Calculated properties

Q: What does r²SCAN+rVV10 give for zircon gadolinium vanadate?
A: The shear modulus is 49 GPa and the Young's modulus is 131 GPa.